First-principles data

crystal	symmetry	system	theory	remark	energy of substitution [eV]
Na₂ScAgF₆	R3, No. 146	chlorine-on-fluorine substitution (Cl(F)) (4-fold site), 1/24 substitution	HSE06 hybrid DFT	-	2.3
CuAu-ordered copper indium disulfide	P4̄m2, No. 115	tantalum-on-indium substitution (Ta(In)), 1/8 substitution	rMS-RPBEl	doubtful: it includes the strain energy of another functional's geometry	1.1
Cs2Hg3I8	P1	Tl substituting for Cs, 1 in 4	DFT (PBEsol)	-	2.2
stannite Cu₂HgSiTe₄	I4̄2m, No. 121	germanium-on-silicon substitution (Ge(Si)), 1/5 substitution	DFT (PBEsol)	-	0.0